First-principles data

| Compound | System | Method | Voronoi spin population of the atom [electrons] |
|---|---|---|---|
| monoclinic hafnium oxide | N–N defect pair (N_O–N_O), charge +1, spin 1/2, on the O site with 3 Hf at a mean 2.08 Å and the O site with 3 Hf at a mean 2.08 Å, about C1 symmetry, nucleus: Hf with 6 O at 2.04 to 2.26 Å and 1 N at 2.19 Å, 3.04 Å from the atom with the most spin | PBEsol on HSE06 geometries | 0.039 |